compound  space group  system  observed  functional  calculated band-gap energy [eV]
NaAgLi2S2  #115  -  -  HSE06  2.7
B2 CoAl  Pm-3m  (110) surface, 8.0 Å film  bulk CoAl (Pm-3m): band gap = 0 eV (metallic, no gap)  LDA  0.0